When B2 TiRu (Pm-3m, no. 221) is calculated with GGA-PBE, the calculated band gap Eg is 0.00 eV. In experiments on it, the band gap is 0 eV (B2, a metal, no gap).
We ran GGA-PBEsol on NiCo2RuSi8 (Cmmm, no. 65) (at a pressure of 10 GPa) and found that its calculated band gap Eg is 0.00 eV.
We ran PET-OMat-S (machine-learned potential) on Al4Cu2NiIr (Pmmm, no. 47) (remark: without LO-TO splitting) and found that its maximum zone-center phonon frequency (no LO-TO splitting) is 380 cm-1.
When Ti2O3 (R-3m, no. 166) (at a pressure of 6 GPa) is calculated with GGA-PBE, the calculated band gap Eg is 0.43 eV. When Ti2O3 (phase not stated) at ambient pressure is measured, the band gap is 0.2 eV (semiconducting phase below 390 K).
We ran vdW-DF-C09 on ScZn3Ag4 (Im-3m) and found that its N(EF) is 0.498 states/eV per atom.
When Al2SeS (P-6m2, no. 187) is calculated with HSE06@PBE, the calculated band gap Eg is 2.01 eV.
When Co6WAl (P4/mmm, no. 123) is calculated with PET-OMat-S (machine-learned potential) (remark: without LO-TO splitting), the maximum zone-center phonon frequency (no LO-TO splitting) is 335 cm-1.
We ran GGA-PBEsol on Al3Ga2P5 (C2, no. 5) (at the lattice parameters of Ga2Al3As5) and found that its static k value is 12.6.